{"formula": "ordered VSe0.5S0.5", "sg": "Pmc21", "xc": "r2SCAN", "cell volume per atom [Å^3/atom]": 15}